DFT results

| Crystal | Symmetry | Method | Y 4d PDOS per atom integrated over occupied states | Occupied Y 4d band center relative to the Fermi level [eV] | Co 3d PDOS per atom integrated over occupied states | Occupied Co 3d band center relative to the Fermi level [eV] | Bi 6s PDOS per atom integrated over occupied states | Occupied Bi 6s band center relative to the Fermi level [eV] |
|---|---|---|---|---|---|---|---|---|
| Y-Co-Bi compound Y12Co6Bi | Im-3 | r²SCAN | 2.1 | -1.54 | 7.9 | -1.80 | 1.6 | -11.34 |